First-principles data

| compound | symmetry | system | theory | remark | result | experimental value |
|---|---|---|---|---|---|---|
| AgInSnTe4 | I-4 | - | rev-vdW-DF2 | - | calculated largest energy gap near the Fermi level 0.525 eV; calculated energy separation between the highest filled and lowest empty states 0.525 eV | - |
| Cd3ZnS2Se2 | Cmm2 | neutral Cd-on-Zn antisite, 32-atom cell | HSE06 | - | calculated largest energy gap near the Fermi level 1.875 eV; calculated energy separation between the highest filled and lowest empty states 1.875 eV | - |
| Pb3CdSSe3 | P1 | neutral H interstitial, 32-atom cell | HSE06 | - | calculated largest energy gap near the Fermi level 1.140 eV; calculated energy separation between the highest filled and lowest empty states 0.000 eV | - |
| Ba₂LaTaO₆ (barium lanthanum tantalum oxide) | R3̄ | Sn atom occupying a La lattice site (Sn_{La}), substitution level 1/4 | PBEsol | - | calculated largest energy gap near the Fermi level 1.524 eV; calculated energy separation between the highest filled and lowest empty states 0.000 eV | - |
| Bi₅SbSe₃Te₆ | - | neutral vacancy on the Te sublattice (V_{Te}) (site 5 of 6) in a sheet, periodic cell with 30 atoms | HISS+SOC | - | calculated largest energy gap near the Fermi level 0.259 eV; calculated energy separation between the highest filled and lowest empty states 0.259 eV | - |
| UO3 | P212121 | - | PBEsol | - | calculated largest energy gap near the Fermi level 1.974 eV; calculated energy separation between the highest filled and lowest empty states 1.974 eV | UO3 (phase not stated): band gap = 2.3 eV |
| BaZnO₂ (barium zinc oxide) | Cmcm | - | DD-RSH-CAM | - | calculated largest energy gap near the Fermi level 5.219 eV; calculated energy separation between the highest filled and lowest empty states 5.219 eV | - |
| In₅Ga₃PAs₇ | Pmm2 | Al atom occupying a Ga lattice site (Al_{Ga}) (next to 3 As and 1 P), substitution level 1/6 | HSE06 | - | calculated largest energy gap near the Fermi level 0.729 eV; calculated energy separation between the highest filled and lowest empty states 0.729 eV | - |
| Mg₃Cd₂Zn₃O₈ (magnesium cadmium zinc oxide) | P3m1 | - | HSE06 | - | calculated largest energy gap near the Fermi level 2.217 eV; calculated energy separation between the highest filled and lowest empty states 2.217 eV | - |
| LiNbO3-type ZnGeO₃ | - | - | LDA | - | calculated largest energy gap near the Fermi level 1.762 eV; calculated energy separation between the highest filled and lowest empty states 1.762 eV | - |
| SrRuIrO6 | P312 | neutral F interstitial, 27-atom cell | HSEsol | doubtful | calculated largest energy gap near the Fermi level 0.736 eV; calculated energy separation between the highest filled and lowest empty states 0.000 eV; total spin moment m_s of the cell 4 Bohr magnetons; maximum local spin moment 1.854 Bohr magnetons | - |
| NaY2AgSe4 | P2/m | neutral Ag vacancy, 32-atom cell | HSE06 | - | calculated largest energy gap near the Fermi level 2.554 eV; calculated energy separation between the highest filled and lowest empty states 0.000 eV | - |